Within rev-vdW-DF2, the band of the Hf-O stretch of OH bonded to Hf (mixed with the Ti-O stretch of O bonded to C, Hf and Ti; Hf-O stretch of O bonded to Hf and Ti; 2 modes per cell) at the reacting site after the step Hf-O-H* + Ti(OMe)4 → Hf-O-Ti(OMe)3* + MeOH (earlier: HfCl4 binds at O-H and loses Cl as HCl, then H2O replaces the grafted group's Cl with OH, releasing HCl (three times)) on α-cristobalite SiO2(101) slab bearing 4.9 single silanols (≡Si-OH) per square nanometer of surface (cell area 1.6 nm²) (remark: not checked against measurements; the product may have lower forms; less sure, as it couples to atoms that were held) is found to have an IR intensity per cell with the field normal to the surface of 5.8 km/mol. Within DFT (PBEsol), the band of the N-C stretch of CH3 bonded to N (mixed with the C-C stretch of CH3 bonded to C; N-C stretch of CH2 bonded to C and N; 2 modes per cell) at the reacting site after the step N-H* + Hf(NEtMe)4 → N-Hf(NEtMe)3* + HNEtMe on Si(100)-(2×1):H,NH2 (one of each per dimer, NH2 at the same end of every dimer in a row) (cell area 1.2 nm²) (remark: not checked against measurements; the product may have lower forms; rough, from few k-points) is found to have an IR intensity per cell summed over both in-plane directions of 130 km/mol.